First-principles data

compound, space group, system, theory, ionization potential [eV], experiment
BaMg₂P₂O₈, #147, "(101̄1)-oriented surface, t_film = 8.0 Å", r2SCAN, 6.47, -
R-niobium(V) oxide, -, "(010)-oriented surface, t_film = 5.7 Å", HSE06, 7.41, Nb2O5 (phase not stated): ionisation energy 7.79 eV
NaO, Cmce, "(110) surface, 4.3 Å film", r2SCAN, 3.32, -
ordered InAs₀.₅Sb₀.₅, #26, "(110)-oriented surface, t_film = 7.7 Å", PBEsol, 4.74, -
ordered Ba₀.₅Sr₀.₅Te, #160, "(112̄0)-oriented surface, t_film = 4.7 Å", r2SCAN+D4, 4.39, -
La₂Hf₂O₅Se₂, #139, "(101)-oriented surface, t_film = 8.0 Å", HSE06, 4.53, -
Mg₂Al₂S₃Te₂, #164, "2D sheet, thickness 1 layer", sX-LDA, 5.87, -
NaLuSe₂, #166, "(112̄0)-oriented surface, t_film = 6.0 Å", PBEsol, 4.52, -